Computed values

r2SCAN+D4 gives C6H2O2Cl2 [No. 14] a magnetization M of 0.00 Bohr magnetons per atom.
DFT-r2SCAN predicts that BaCdSi2O6 [No. 15] has an average volume per atom of 13.4 Å³/atom.